PET-OMat-S (machine-learned potential) predicts that GaAl3N4 (C2/m) (-1% biaxial strain in the (001) plane) has an energy relative to the unstrained cell of 2.872 meV/atom and a mean in-plane stress, positive in tension of -5.325 GPa.

HSE06 gives trigonal Ba3Bi2 (P-3m1) an energy of formation of -1.10 eV/atom.

LDA predicts that monoclinic Tl3TeCl (C2/m) has a volume of 32.1 Å³/atom.

PBEsol predicts that orthorhombic CsRbLi2Hg2Te4 (Cmm2) has a lowest optical phonon at the zone centre (negative if imaginary) of 14.70 cm⁻¹, a mean electronic relative permittivity of 6.013 and a long-wavelength refractive index (mean over directions) of 2.452.

HSE06 gives BaFe2SbAs (I4mm) (on the lattice of BaMn2SbAs) (remark: doubtful: it relaxed to a cell whose proportions differ from the given one's by over 8%) a density of states within about 0.2 eV of the Fermi level of 0.296 states/eV per atom, a spin polarisation near the Fermi level of 13.16 % and a largest spin moment on one atom of 3.494 μB.

B1WC gives NaLiSrSiO4 (I-4) (-1% biaxial strain in the (001) plane) a calculated band gap of 6.19 eV.

PBEsol predicts that ZrRhBi (F-43m) (+2% biaxial strain in the (001) plane) (remark: doubtful) has a mean electronic relative permittivity of 19.50 and a long-wavelength refractive index (mean over directions) of 4.416.

r2SCAN gives YSc2Al3N6 (P3m1) an elastic constant C13 of 87.26 GPa, an elastic constant C33 of 528.7 GPa, an elastic constant C44 of 151.3 GPa, a Poisson's ratio (Hill average) of 0.228, a longitudinal speed of sound in a polycrystal of 9.564 km/s and a transverse speed of sound in a polycrystal of 5.678 km/s.

HISS predicts that rhombohedral In7N2P4As (R3m) has a volume of 22.5 Å³/atom.

HSE06 predicts that monoclinic HfTi4Mn (C2/m) (-2.4% biaxial strain in the (001) plane) has a volume of 16.1 Å³/atom.

PET-OMat-S (machine-learned potential) gives monoclinic CsVBr6 (C2/m) a bulk modulus of 5 GPa.

PET-OMat-S (machine-learned potential) predicts that cubic FeNbF6 (Fm-3m) (-1% biaxial strain in the (001) plane) (remark: without LO-TO splitting) has a top optical phonon of 639 cm-1.

WC predicts that Be3ZnS2Se2 (R3m) (-3% biaxial strain in the (0001) plane) has a calculated band gap of 1.19 eV.

PBEsol gives CdInPSe (R3m) a highest zone-centre vibration of the computed cell of 333.3 cm⁻¹.

r2SCAN+rVV10 gives BaCO3 (R3m) (+1% biaxial strain in the (0001) plane, other dimensions held) (remark: doubtful: it relaxed to a cell whose proportions differ from the given one's by over 8%) a calculated smallest direct gap of 5.534 eV.

rVV10 predicts that trigonal Hg3Ga3S3Te2Se (P31m) has a volume of 26.3 Å³/atom.